Computed values

Formula & System & Method & Remark & Result \\
\hline
supported Fe_3 cluster on bare m-HfO2(-111) & lowest total energy among the structures sampled, no cluster-surface reaction & rev-vdW-DF2 & the same calculation in r2SCAN+rVV10 missed its lab check; rests on an intact structure that is metastable against reacting with the surface & binding energy per atom against isolated adatoms (positive if bound) 1.18 eV; energy to detach one atom as an isolated adatom 1.88 eV \\
(111) surface of TiN with a full oxygen overlayer where the next nitrogen layer would lie and hydrogen on every third oxygen atom & Ga atom (bonded to 3 C, and to O of the surface) of intact adsorbed GaEt3, adsorption density 1.08 nm⁻² & RPBE ΔSCF on r2SCAN+rVV10 geometries & its lab check passed, but had no case like this; an idealized termination; its calibration, in a metal, may not carry over; the hole is probably overscreened in this small cell & core-level Ga 2p3/2 binding energy (from the Fermi level, calibrated to one measured line) 1116.55 eV \\